Simulation summary

Calculations on zirconium germanate (ZrGeO$_4$) [C2/c] with HSE yield a computed max. energy gap near E$_F$ of 5.768 eV and a computed HOMO-LUMO gap of 5.768 eV.
Calculations on cadmium replacing zinc (Cd$_{Zn}$) in Zn$_2$Ti$_3$O$_8$ [C2/m] (1 of 4 replaced) with GW (G₀W₀@r²SCAN) yield a computed max. energy gap near E$_F$ of 4.303 eV and a computed HOMO-LUMO gap of 4.303 eV.
Calculations on Ga$_8$As$_5$Sb$_3$ [P$\bar{4}$] with HSE yield a computed max. energy gap near E$_F$ of 0.952 eV and a computed HOMO-LUMO gap of 0.952 eV.
Calculations on MgLaNO [Pmc2$_1$] with LAK yield a computed max. energy gap near E$_F$ of 1.535 eV and a computed HOMO-LUMO gap of 1.535 eV.
With DD-r²SCANH, we obtain for O substituting for F in PtS4F [P-1] (1 in 4) (remark: doubtful: a missing or small moment may come from starting with too little spin, or none) a computed max. energy gap near E$_F$ of 0.725 eV, a computed HOMO-LUMO gap of 0.000 eV, a total magnetic moment per cell of 0.000 μ_B and a largest on-site spin moment of 0.000 μ_B.
Calculations on neutral argon in an interstitial position (Ar$_{i}$) in ZrVI$_6$ [P$\bar{3}$1m] (calculated in a cell of 24 atoms) with HSE06+D3(BJ) (remark: not the ground state) yield a computed max. energy gap near E$_F$ of 1.485 eV, a computed HOMO-LUMO gap of 1.485 eV, a total magnetic moment per cell of 9 μ_B and a largest on-site spin moment of 2.675 μ_B.
With r²SCAN, we obtain for Bi substituting for Pb (next to 5 S and 1 Se) in Pb4S3Se [Cmmm] (1 in 16) a computed max. energy gap near E$_F$ of 0.419 eV and a computed HOMO-LUMO gap of 0.000 eV.
Calculations on a neutral oxygen vacancy defect (Vac$_{O}$) (site 4 of 4) in YScGe$_2$O$_7$ [C2] (calculated in a cell of 33 atoms) with HSE yield a computed max. energy gap near E$_F$ of 4.530 eV and a computed HOMO-LUMO gap of 4.530 eV.